DFT results

Within r2SCAN+SOC, Ba3Y2H2O5 (Imm2, no. 44) is found to have a VB spin splitting of 2 meV and a spin splitting of the conduction band of 0.00 meV.
Na3CaMg3AlF14 (R-3m) was studied in r2SCAN+SOC, where its VB spin splitting equals 0.00 meV, its valence-band spin-splitting coefficient α equals 0.00 eV Å, its spin splitting of the conduction band equals 0.00 meV and its spin-splitting coefficient α for conduction electrons equals 0.00 eV Å.
Within r2SCAN+SOC, CsZnBP2O8 (P-1, no. 2) is found to have a VB spin splitting of 0.00 meV, a valence-band spin-splitting coefficient α of 0.00 eV Å, a spin splitting of the conduction band of 0.00 meV and a spin-splitting coefficient α for conduction electrons of 0.00 eV Å.
Ce(PO4)Cl (C2/m, no. 12) was studied in r2SCAN+SOC, where its VB spin splitting equals 0.00 meV, its valence-band spin-splitting coefficient α equals 0.00 eV Å, its spin splitting of the conduction band equals 0.00 meV and its spin-splitting coefficient α for conduction electrons equals 0.00 eV Å.
TlAcI (P-3m1, no. 164) was studied in r2SCAN+SOC, where its VB spin splitting equals 0.00 meV, its valence-band spin-splitting coefficient α equals 0.00 eV Å, its spin splitting of the conduction band equals 0.00 meV and its spin-splitting coefficient α for conduction electrons equals 0.00 eV Å.
Within r2SCAN+SOC, C14H17ClN2OS2 (P-1, no. 2) is found to have a VB spin splitting of 0.00 meV, a valence-band spin-splitting coefficient α of 0.00 eV Å, a spin splitting of the conduction band of 0.00 meV and a spin-splitting coefficient α for conduction electrons of 0.00 eV Å.
Within r2SCAN+SOC, Cs2KAs (P6_3/mmc, no. 194) is found to have a VB spin splitting of 0.00 meV, a valence-band spin-splitting coefficient α of 0.00 eV Å, a spin splitting of the conduction band of 0.00 meV and a spin-splitting coefficient α for conduction electrons of 0.00 eV Å.
Within r2SCAN+SOC, AgGaGeSe4 (I-4, no. 82) is found to have a VB spin splitting of 0.00 meV, a valence-band spin-splitting coefficient α of 0.07 eV Å and a spin splitting of the conduction band of 0.00 meV.
Within r2SCAN+SOC, SrCdAsF (P4/nmm) is found to have a VB spin splitting of 0.00 meV, a valence-band spin-splitting coefficient α of 0.00 eV Å, a spin splitting of the conduction band of 0.00 meV and a spin-splitting coefficient α for conduction electrons of 0.00 eV Å.
Within r2SCAN+SOC, RbAl2F7 (P2/m, no. 10) is found to have a VB spin splitting of 0.00 meV, a valence-band spin-splitting coefficient α of 0.00 eV Å, a spin splitting of the conduction band of 0.00 meV and a spin-splitting coefficient α for conduction electrons of 0.00 eV Å.
Within r2SCAN+SOC, La10MgTi7O30 (P3, no. 143) is found to have a VB spin splitting of 7 meV, a valence-band spin-splitting coefficient α of 0.06 eV Å, a spin splitting of the conduction band of 0.00 meV and a spin-splitting coefficient α for conduction electrons of 0.07 eV Å.
Within r2SCAN+SOC, K2AlH4F (P4/mmm) is found to have a VB spin splitting of 0.00 meV, a valence-band spin-splitting coefficient α of 0.00 eV Å, a spin splitting of the conduction band of 0.00 meV and a spin-splitting coefficient α for conduction electrons of 0.00 eV Å.